{"compound": "CsRb4Br5", "space_group": "Immm", "method": "LDA", "remark": "doubtful: it includes the strain energy of another functional's geometry", "heat of formation [eV/atom]": -2.04}
{"compound": "Ag6AsPO8", "space_group": "R3, rhombohedral", "method": "LDA", "remark": "doubtful: it includes the strain energy of another functional's geometry", "heat of formation [eV/atom]": -0.95}
{"compound": "Mn2Fe4Ga2C", "space_group": "P4/mmm, tetragonal", "method": "r²SCAN+rVV10", "heat of formation [eV/atom]": -0.13}
{"compound": "Pb3S2Se", "space_group": "P21/m, monoclinic", "method": "GAM", "remark": "doubtful: it includes the strain energy of another functional's geometry", "heat of formation [eV/atom]": -0.41}
{"compound": "HfTaGe", "space_group": "I4/mmm", "method": "HSE06", "remark": "doubtful: it includes the strain energy of another functional's geometry", "heat of formation [eV/atom]": -0.67}
{"compound": "ordered Sn0.3125Ge0.25Si0.4375", "space_group": "Pm, monoclinic", "method": "r2SCAN", "heat of formation [eV/atom]": 0.16}
{"compound": "Cs2RbMg12As9", "space_group": "Cmmm", "method": "SCAN", "remark": "doubtful: it includes the strain energy of another functional's geometry", "heat of formation [eV/atom]": -0.78}
{"compound": "SrRu2GeAs", "space_group": "I4mm, tetragonal", "method": "HSE06", "remark": "doubtful: it includes the strain energy of another functional's geometry", "heat of formation [eV/atom]": -0.72}